Simulation summary

LDA+U run on pyrolusite (MnO2), -1.5% biaxial (001) strain at constant perpendicular cell length finished: computed band gap = 0.38 eV; vs expt.: unstrained MnO2 (pyrolusite, P42/mnm): band gap = 0.25 eV
PBEsol run on BiSb3Te6, sheet finished: electron affinity = 4.35 eV